[DFT-PBEsol] CaCd2As2 (P-3m1), lattice fixed to that of CaZn2As2: average nearest-neighbor distance = 2.639 Å, mean Cd-site bond distance (CN = 4) = 2.635 Å
[DFT-PBEsol] InScN2 (P3m1), lattice fixed to that of InAlN2: average nearest-neighbor distance = 2.017 Å, mean Sc-site bond distance (CN = 4) = 2.004 Å